linear response in r2SCAN gives NbTaC (P3m1) a r2SCAN electron-phonon coupling strength of 0.20. DFT-r2SCAN predicts that Pt5Ag4B (P31m) has a D_calc of 15.45 g/cm³, a decomposition energy (negative if stable) of 47 meV atom⁻¹, an energy of cohesion of 4.72 eV/atom and a N(EF) of 0.33 per eV per atom. DFT-r2SCAN gives Fe2ScSiC (Cmcm) a rigidity modulus of 77 GPa and a modulus of elasticity in tension of 198 GPa. G0W0 from r2SCAN gives YPr2Na3O6 (C2/m) (remark: 4f levels left out) a computed Eg (G0W0) of 6.46 eV. DFT-HSE06 predicts that Be2ZnMgTe4 (I-4) has a hole Fermi surface complexity factor (HSE06) of 1.8, a smallest eigenvalue of the HSE06 hole effective mass tensor of 0.50 m₀, a mh* in the heaviest direction (HSE06) of 0.51 m₀, a minimum same-k energy spacing between the topmost valence band and the next near the valence band maximum in HSE06 of 0.01 eV, an assured Nv*K* for holes (HSE06) of 1.8 and an assured DOS mass md* for holes from HSE06 of 0.74 m₀. r2SCAN+U predicts that V3Ca3Sr2O13 (P-1) has a D_calc of 3.68 g/cm³ and a decomposition energy (negative if stable) of 3 meV atom⁻¹. HSE06+D3 gives Cs3BaSiAsS3 (P1) a computed band gap of 2.54 eV. DFT-r2SCAN gives a (10-11)-oriented Bi2HfMg surface (P-3m1) (remark: on (10−11), N next to Hf and Mg, H to Hf) a DFT-r2SCAN energy of side-by-side NH3 dissociation products of -1.03 eV. r2SCAN+rVV10 predicts that a (121)-oriented orthorhombic SnCsBr3 surface (remark: perhaps lowered by a distortion) has a surface energy of 0.18 J m⁻². r2SCAN+rVV10 gives Ta2TiSi6 (C222) a rigidity modulus of 152 GPa and a modulus of elasticity in tension of 358 GPa. DFT-r2SCAN predicts that a (001)-oriented PbPd2Rh2FeMn2 surface (Pmmn) has a workfunction of 4.23 eV. r2SCAN+rVV10 predicts that PdSi4Se8 (P-4) has an atomic volume of 23.9 Å³/atom. DFT-r2SCAN gives MoCuSi (P4/nmm) a D_calc of 7.91 g/cm³, an energy of cohesion of 4.91 eV/atom and a N(EF) of 0.509 per eV per atom. DFT-PBEsol gives Cs2La4Th2Ge5Se7 (P1) a D_calc of 5.88 g/cm³, a decomposition energy (negative if stable) of 135 meV atom⁻¹ and a N(EF) of 0.10 per eV per atom. DFT-r2SCAN predicts that Gd2KH2S2 (R-3m) (remark: the magnetic order is undecided) has a max. atomic moment of 6.92 μ_B, a magnetisation μ0M of 1.22 T, an absolute spin polarisation at the Fermi level of 82 % and an energy of the lowest non-ferromagnetic order relative to the ferromagnetic state of 0.0 meV per magnetic atom. r2SCAN+rVV10 predicts that the (110) surface of Ba38LaMoBi16O16 (I4/mmm) has a surface energy of 0.57 J m⁻². DFT-r2SCAN predicts that TaW3Si8 (P4/mmm) has a computed band gap of 0.00 eV. DFT-r2SCAN predicts that Ba2YC2O6F3 (Pbcn) has a computed band gap of 6.08 eV. DFT-r2SCAN predicts that a (001)-oriented Ti4ScC5 surface (I4/m) has a workfunction of 4.69 eV. DFT-r2SCAN gives Cr2AgAs2S4 (P-3m1) (remark: the magnetic order is undecided) a net magnetic moment μ of 0.62 μB per atom. HSEsol gives In26NaAs26I (R3m) a computed band gap of 0.38 eV. r2SCAN+rVV10 gives Ca3GeSe3S (Pmn21) a formation energy per atom of -1.81 eV/atom. DFT-r2SCAN gives a (10-2)-oriented Ta15C13 surface (C2/m) a surface energy of 1.91 J m⁻². r2SCAN+U predicts that AlNi2KO6 (P63/m) has a formation energy per atom of -1.68 eV/atom. r2SCAN+rVV10 gives Nb2PbS4 (R-3m) a net magnetic moment μ of 0.00 μB per atom. DFT-r2SCAN predicts that Be2Co (Cmmm) has an atomic volume of 8.4 Å³/atom. DFT-r2SCAN predicts that Si3P2S3 (Fm-3m) has a rigidity modulus of 12 GPa and a modulus of elasticity in tension of 30 GPa. DFT-r2SCAN predicts that Be4Si3C5 (I-4m2) has a net magnetic moment μ of 0.00 μB per atom. DFT-HSE06 predicts that AgB3O5 (P212121) has a net magnetic moment μ of 0.00 μB per atom. DFT-r2SCAN gives Ta2SiO7 (C2/c) an atomic volume of 12.1 Å³/atom. DFT-r2SCAN predicts that La2BaO4 (P1) has an energy gain upon hole self-trapping of 0.44 eV and a hole polaron level above the VBM of 1.32 eV. r2SCAN+rVV10 predicts that TlGe2PH4Cl6 (P21) has a rigidity modulus of 6 GPa and a modulus of elasticity in tension of 16 GPa.